Task: estimate the DFT-r2SCAN result for Ir5Pd (10-10) in P-3m1 (4.7 Å thick film).
Answer: electronic density of states near the Fermi level (within about 0.2 eV) 1.453 states/eV per atom